DFT results

## low-density a-InGaZnO4 model with ρ = 4.75 g·cm⁻³, O atom (of a hydroxyl; neighbours Zn at 2.08 Å (which has 4 O), In at 2.20 Å (5 O), In at 2.21 Å (6 O); H at 0.975 Å; 0.98 Å from the defect) at interstitial H (charge -1; as a hydroxyl; nearest metals In at 2.5 Å, Zn at 2.5 Å, In at 2.8 Å, Ga at 2.9 Å and In at 3.0 Å)
r2SCAN results
remark: such values missed their lab check; a learned potential made the glass; metals trap two of the electrons, and in HSE06 such forms are almost never as stable as charge +1
¹⁷O quadrupole coupling constant (C_Q): -6.28 MHz
quadrupole asymmetry parameter η: 0.36

## amorphous Ga2O3 (a-Ga2O3), O atom (bonded to 3 Ga; 2.69 Å from the defect) at interstitial H (charge -1; as a hydroxyl; nearest metals Ga at 2.4 Å, Ga at 2.4 Å, Ga at 2.8 Å, Ga at 3.0 Å and Ga at 3.3 Å)
HSE06 on r2SCAN geometries results
remark: such values missed their lab check; a learned potential made the glass; metals trap two of the electrons, and in HSE06 such forms are almost never as stable as charge +1; includes a lasting rearrangement of the glass
¹⁷O quadrupole coupling constant (C_Q): 5.88 MHz

## amorphous mixed oxide of indium, gallium and zinc in the atomic proportions 3:1:2, O atom (bonded to 2 In and 2 Zn; 3.76 Å from the defect) at an O vacancy holding one H (charge -1; as H on metal; the missing O was bonded to 3 In; nearest metals In at 1.5 Å, In at 2.2 Å, Ga at 2.5 Å, In at 2.7 Å and In at 3.5 Å)
HSE06 on r2SCAN geometries results
remark: such values missed their lab check; a learned potential made the glass; it may ionize in a larger cell; metals trap two of the electrons, and in HSE06 such forms are almost never as stable as charge +1; includes a lasting rearrangement of the glass
¹⁷O quadrupole coupling constant (C_Q): -2.65 MHz

## amorphous In-Ga-Zn oxide (In:Ga:Zn = 4:2:3), O atom (bonded to 2 In, 1 Ga and 1 Zn; 2.86 Å from the defect) at an O vacancy holding two H (charge +2; as one H on metal and a hydroxyl; the missing O was bonded to 1 In, 1 Ga and 2 Zn; nearest metals Ga at 1.8 Å, Zn at 2.1 Å, In at 2.5 Å, Zn at 2.9 Å and Zn at 3.5 Å)
LAK on r2SCAN geometries results
remark: such values missed their lab check; a learned potential made the glass; the sign means little, as η is near 1
¹⁷O quadrupole coupling constant (C_Q): 2.80 MHz

## amorphous mixed oxide of indium, gallium and zinc in the atomic proportions 5:1:3, O atom (bonded to 2 In and 2 Zn; 3.88 Å from the defect) at interstitial H (charge -1; as a hydroxyl; nearest metals Zn at 2.4 Å, Zn at 2.4 Å, In at 2.7 Å, In at 2.7 Å and Ga at 2.7 Å)
HSE06 on r2SCAN geometries results
remark: such values missed their lab check; a learned potential made the glass; it may ionize in a larger cell; metals trap two of the electrons, and in HSE06 such forms are almost never as stable as charge +1
¹⁷O quadrupole coupling constant (C_Q): -2.33 MHz

## amorphous In-Ga-Zn oxide (In:Ga:Zn = 1:3:6), O atom (bonded to 1 In, 1 Ga and 1 Zn at 1.80 to 2.02 Å), defect-free, quenched sample 3
r2SCAN with semicore states results
remark: such values missed their lab check; a learned potential made the glass
¹⁷O quadrupole coupling constant (C_Q): 4.17 MHz

## amorphous In2O3, O atom (neighbours In at 2.07 Å (which has 5 O), In at 2.08 Å (6 O), In at 2.10 Å (5 O); 2.94 Å from the defect) at an O vacancy (charge +2; the missing O was bonded to 3 In; nearest metals In at 2.4 Å, In at 2.6 Å, In at 2.8 Å, In at 3.8 Å and In at 3.9 Å)
LAK on r2SCAN geometries results
remark: such values missed their lab check; a learned potential made the glass
¹⁷O quadrupole coupling constant (C_Q): 5.62 MHz
quadrupole asymmetry parameter η: 0.50

## amorphous mixed oxide of indium, gallium and zinc in the atomic proportions 1:1:2, O atom (bonded to 2 In, 1 Ga and 1 Zn; 2.86 Å from the defect) at an O vacancy (charge 0; the missing O was bonded to 1 Ga and 2 Zn; nearest metals Ga at 1.5 Å, Zn at 1.6 Å, Zn at 1.7 Å, Zn at 3.2 Å and Ga at 3.3 Å)
r2SCAN results
remark: such values missed their lab check; a learned potential made the glass
¹⁷O quadrupole coupling constant (C_Q): 3.70 MHz
quadrupole asymmetry parameter η: 0.49

## a-InZnO (In:Zn = 1:2), O atom (bonded to 3 In and 1 Zn at 2.08 to 2.40 Å), defect-free, quenched sample 2
r2SCAN with semicore states results
remark: such values missed their lab check; a learned potential made the glass
¹⁷O quadrupole coupling constant (C_Q): 2.64 MHz

## a-InZnO (In:Zn = 1:3), O atom (bonded to 3 In; to 4 In without the defect; 2.78 Å from the defect) at an O vacancy holding one H (charge +1; as H on metal; the missing O was bonded to 2 In and 2 Zn; nearest metals Zn at 1.8 Å, Zn at 2.3 Å, In at 2.5 Å, In at 2.6 Å and Zn at 2.8 Å)
LAK on r2SCAN geometries results
remark: such values missed their lab check; a learned potential made the glass
¹⁷O quadrupole coupling constant (C_Q): 3.85 MHz

## a-InGaO (In:Ga = 1:1), O atom (bonded to 2 In and 2 Ga; to 2 In and 1 Ga without the defect; 2.58 Å from the defect) at interstitial H (charge -1; as H on metal; nearest metals In at 1.9 Å, In at 2.0 Å, Ga at 2.6 Å, In at 2.9 Å and Ga at 3.4 Å)
LAK on r2SCAN geometries results
remark: such values missed their lab check; a learned potential made the glass; usually not the lowest form at this charge; includes a lasting rearrangement of the glass
¹⁷O quadrupole coupling constant (C_Q): -2.80 MHz